DFT results

hybrid DFT (HSE06) run on La2YScO6 (R3) (remark: doubtful: it includes the strain energy of another functional's geometry) finished: mixing energy relative to Y3ScO6 and La3ScO6 in the R3 structure = -43.92 meV per atom